DFT results

- a-Ga-Zn-O (cation ratio Ga:Zn = 2:1), O atom (neighbours Ga at 1.91 Å (which has 4 O), Ga at 1.97 Å (4 O), Ga at 2.09 Å (5 O), Zn at 2.25 Å (4 O); 2.0 Å from the defect) at an O vacancy (charge +2; the missing O was bonded to 2 Ga and 1 Zn; nearest metals Zn at 1.9 Å, Ga at 1.9 Å, Ga at 3.0 Å, Zn at 3.3 Å and Ga at 3.5 Å): r2SCAN with a full core hole (remark: such values missed their lab check; a learned potential made the glass) O K-edge absorption onset shift relative to the same atom without the defect -0.91 eV, O K-edge XAS spectral centroid relative to that of the same atom in the absence of the defect -0.55 eV
- In-Ga-Zn oxide (amorphous, 2:1:3 metal atomic ratio), O atom (neighbours Zn at 1.92 Å (which has 4 O), Zn at 2.02 Å (4 O), In at 2.16 Å (5 O), Zn at 2.16 Å (4 O); 2.25 Å from the defect) at an O vacancy (charge 0; the missing O was bonded to 3 In and 1 Zn; nearest metals In at 1.9 Å, Zn at 2.3 Å, In at 2.4 Å, In at 2.5 Å and Zn at 2.8 Å): r2SCAN with half a core hole (remark: such values missed their lab check; a learned potential made the glass; it may ionize in a larger cell) O K-edge absorption onset shift relative to the same atom without the defect -0.36 eV, O K-edge XAS spectral centroid relative to that of the same atom in the absence of the defect -0.55 eV
- amorphous InGaZnO4 (cooled at 3 K/ps), O atom (of a hydroxyl; neighbours Ga at 2.04 Å (which has 5 O), Zn at 2.16 Å (5 O), In at 2.18 Å (6 O); H at 1.001 Å; 1.0 Å from the defect) at interstitial H (charge +1; as a hydroxyl; nearest metals Zn at 2.3 Å, Ga at 2.4 Å, Zn at 2.4 Å, In at 2.6 Å and Zn at 2.7 Å): LAK with a full core hole on r2SCAN geometries (remark: such values missed their lab check; a learned potential made the glass) O K-edge absorption onset shift relative to the same atom without the defect 1.77 eV, O K-edge XAS spectral centroid relative to that of the same atom in the absence of the defect 1.16 eV
- a-In-Ga-O (cation ratio In:Ga = 2:1), O atom (of a hydroxyl; neighbours Ga at 2.04 Å (which has 6 O), In at 2.32 Å (5 O), In at 2.39 Å (6 O); H at 0.971 Å; 0.97 Å from the defect) at interstitial H (charge +1; as a hydroxyl; nearest metals Ga at 2.4 Å, In at 2.6 Å, Ga at 2.9 Å, In at 2.9 Å and In at 3.1 Å): r2SCAN with half a core hole (remark: such values missed their lab check; a learned potential made the glass) O K-edge absorption onset shift relative to the same atom without the defect 2.36 eV, O K-edge XAS spectral centroid relative to that of the same atom in the absence of the defect 1.21 eV
- a-Ga-Zn-O (cation ratio Ga:Zn = 1:2), O atom (neighbours Ga at 1.83 Å (which has 4 O), Zn at 1.90 Å (3 O), Zn at 2.01 Å (4 O); 2.82 Å from the defect) at an O vacancy (charge 0; the missing O was bonded to 1 Ga and 3 Zn; nearest metals Zn at 1.5 Å, Ga at 1.7 Å, Zn at 2.0 Å, Zn at 3.1 Å and Zn at 3.2 Å): r2SCAN with a full core hole (remark: such values missed their lab check; a learned potential made the glass) O K-edge absorption onset shift relative to the same atom without the defect -1.02 eV, O K-edge XAS spectral centroid relative to that of the same atom in the absence of the defect -0.02 eV
- a-Ga-Zn-O (cation ratio Ga:Zn = 5:1), O atom (neighbours Ga at 1.89 Å (which has 3 O), Ga at 1.98 Å (5 O), Ga at 2.06 Å (5 O); 3.02 Å from the defect) at an O vacancy (charge 0; the missing O was bonded to 3 Ga and 1 Zn; nearest metals Ga at 1.4 Å, Ga at 1.8 Å, Zn at 2.6 Å, Ga at 2.8 Å and Ga at 3.5 Å): r2SCAN with half a core hole (remark: such values missed their lab check; a learned potential made the glass; includes a lasting rearrangement of the glass) O K-edge absorption onset shift relative to the same atom without the defect -0.71 eV, O K-edge XAS spectral centroid relative to that of the same atom in the absence of the defect -0.24 eV
- In-Ga-Zn oxide (amorphous, 1:3:2 metal atomic ratio), O atom (neighbours Ga at 1.93 Å (which has 4 O), Ga at 1.93 Å (4 O), Zn at 1.99 Å (4 O), Zn at 2.16 Å (4 O); 1.76 Å from the defect) at an O vacancy (charge +2; the missing O was bonded to 1 In, 1 Ga and 2 Zn; nearest metals Ga at 2.0 Å, Zn at 2.1 Å, Zn at 2.5 Å, In at 2.7 Å and Ga at 3.5 Å): r2SCAN with half a core hole (remark: such values missed their lab check; a learned potential made the glass; includes a lasting rearrangement of the glass) O K-edge absorption onset shift relative to the same atom without the defect 0.24 eV, O K-edge XAS spectral centroid relative to that of the same atom in the absence of the defect -0.18 eV
- In-Ga-Zn oxide (amorphous, 3:2:1 metal atomic ratio), O atom (neighbours Ga at 1.83 Å (which has 4 O), Zn at 2.06 Å (4 O), In at 2.14 Å (5 O), Zn at 2.16 Å (5 O); 2.58 Å from the defect) at an O vacancy (charge +2; the missing O was bonded to 2 In and 1 Ga; nearest metals In at 2.2 Å, Ga at 2.3 Å, In at 2.6 Å, In at 3.0 Å and Ga at 3.4 Å): r2SCAN with a full core hole (remark: such values missed their lab check; a learned potential made the glass) O K-edge absorption onset shift relative to the same atom without the defect -0.44 eV, O K-edge XAS spectral centroid relative to that of the same atom in the absence of the defect -0.26 eV